HSE06 predicts that the (001) monoclinic Pb2PdCl6 surface in P21/c (slab thickness = 4.0 Å) has a surface energy of 0.09 J/m².

r2SCAN predicts that the (100) surface of Rb2CdF2Cl2 in I4/mmm (6.9 Å film) has a surface energy of 0.32 J/m².

HSE06 predicts that the (010) monoclinic La6C2N surface in C2/m (slab thickness = 7.3 Å) (remark: doubtful: it includes the strain energy of another functional's geometry) has a surface energy of 0.75 J/m².

PET-MAD-S 1.6 (machine-learned potential) gives the (110) tetragonal Pt3AgGa2 surface in P4/mmm (slab thickness = 8.1 Å) a surface energy of 1.22 J/m².

r2SCAN predicts that the (100) tetragonal YTiGe surface in I4/mmm (slab thickness = 4.0 Å) has a surface energy of 1.55 J/m².

r2SCAN gives the (100) surface of Ba3Al2Sn2 in Immm (11.4 Å film) a surface energy of 0.78 J/m².

PET-OMat-S (machine-learned potential) gives the (001) surface of Y2AgSe in Cmcm (8.3 Å film) a surface energy of 0.90 J/m².

PBEsol predicts that the (110) cubic V2MoMn surface in Fm-3m (slab thickness = 6.2 Å) has a surface energy of 3.28 J/m².

r2SCAN gives a (010)-oriented surface of monoclinic LaNbO4 (lanthanum niobate) in P2/c (slab thickness = 5.7 Å) a surface energy of 1.06 J/m².

HSE06 predicts that the (11-20) surface of CrV2MoN4 in P3m1 (6.8 Å film) (remark: doubtful: it includes the strain energy of another functional's geometry) has a surface energy of 2.91 J/m².

HSE06 gives the (010) orthorhombic ordered In0.2Al0.8P0.8As0.2 surface in Imm2 (slab thickness = 7.9 Å) a surface energy of 0.86 J/m².

PBEsol predicts that the (11-20) hexagonal ordered Ti2Ga0.5Al0.5N surface in P-6m2 (slab thickness = 4.5 Å) has a surface energy of 2.39 J/m².